Computed values

crystal  symmetry  case  method  calculated band gap [eV]
Cd3Zn2S5  Imm2  (100) surface, 4.0 Å film  PBEsol  2.30